First-principles data

Calculations on Si on Ga's site next to a vacancy of As in zinc-blende GaAs [F-43m] (charge 0, Cs symmetry) with HSE06 at r2SCAN's lattice yield an average Si–As bond length (3 bonds of the defect Si, 64-site supercell, single k-point) of 2.452 Å.